{"compound": "(110)-oriented cubic Cs2WBr6 surface", "space_group": "#225", "system": "11.2 Å slab", "method": "r2SCAN meta-GGA", "avg. NN distance rNN [angstrom]": 2.801, "slab thickness between the outermost nuclei [angstrom]": 11.11, "smallest interatomic separation [angstrom]": 2.512}
{"compound": "Ba2YNbO6", "space_group": "Fm-3m", "system": "(110) surface, 5.9 Å film", "method": "r2SCAN meta-GGA", "avg. NN distance rNN [angstrom]": 2.112, "slab thickness between the outermost nuclei [angstrom]": 5.135, "smallest interatomic separation [angstrom]": 1.828}
{"compound": "(10-10)-oriented hexagonal Au3Cu2Zn3 surface", "space_group": "#189", "system": "12.1 Å slab", "method": "r2SCAN meta-GGA", "avg. NN distance rNN [angstrom]": 2.562, "slab thickness between the outermost nuclei [angstrom]": 10.16, "smallest interatomic separation [angstrom]": 2.490}
{"compound": "(110)-oriented orthorhombic Ag3SiTe4 surface", "space_group": "#31", "system": "11.3 Å slab", "method": "r2SCAN meta-GGA", "avg. NN distance rNN [angstrom]": 2.610, "slab thickness between the outermost nuclei [angstrom]": 10.44, "smallest interatomic separation [angstrom]": 2.511}
{"compound": "(001)-oriented monoclinic FePt2Ni6 surface", "space_group": "#12", "system": "7.2 Å slab", "method": "r2SCAN meta-GGA", "avg. NN distance rNN [angstrom]": 2.447, "slab thickness between the outermost nuclei [angstrom]": 6.141, "smallest interatomic separation [angstrom]": 2.428}
{"compound": "(111)-oriented cubic Mn3Pt surface", "space_group": "#221", "system": "8.3 Å slab", "method": "DFT (PBEsol)", "remark": "doubtful", "avg. NN distance rNN [angstrom]": 2.417, "slab thickness between the outermost nuclei [angstrom]": 6.383, "smallest interatomic separation [angstrom]": 2.377}
{"compound": "(001)-oriented tetragonal LiUN2 surface", "space_group": "#141", "system": "8.3 Å slab", "method": "DFT (PBEsol)", "avg. NN distance rNN [angstrom]": 2.181, "slab thickness between the outermost nuclei [angstrom]": 5.573, "smallest interatomic separation [angstrom]": 2.164}
{"compound": "Rb2GeClBr3", "space_group": "Immm", "system": "(100) surface, 10.3 Å film", "method": "HSE06 hybrid DFT", "avg. NN distance rNN [angstrom]": 2.846, "slab thickness between the outermost nuclei [angstrom]": 8.294, "smallest interatomic separation [angstrom]": 2.366}
{"compound": "(10-10)-oriented rhombohedral In5Bi surface", "space_group": "#155", "system": "9.9 Å slab", "method": "r2SCAN meta-GGA", "avg. NN distance rNN [angstrom]": 3.078, "slab thickness between the outermost nuclei [angstrom]": 8.118, "smallest interatomic separation [angstrom]": 3.031}
{"compound": "(110)-oriented pyrite-type RuS2 surface", "space_group": "#205", "system": "3.9 Å slab", "method": "DFT (PBEsol)", "avg. NN distance rNN [angstrom]": 2.172, "slab thickness between the outermost nuclei [angstrom]": 4.180, "smallest interatomic separation [angstrom]": 2.157}
{"compound": "(110)-oriented monoclinic Ta3Nb2W5 surface", "space_group": "#10", "system": "4.7 Å slab", "method": "r2SCAN meta-GGA", "avg. NN distance rNN [angstrom]": 2.580, "slab thickness between the outermost nuclei [angstrom]": 4.117, "smallest interatomic separation [angstrom]": 2.465}
{"compound": "(110)-oriented fergusonite LuNbO4 surface", "space_group": "#15", "system": "14.0 Å slab", "method": "HSE06 hybrid DFT", "avg. NN distance rNN [angstrom]": 1.929, "slab thickness between the outermost nuclei [angstrom]": 13.24, "smallest interatomic separation [angstrom]": 1.820}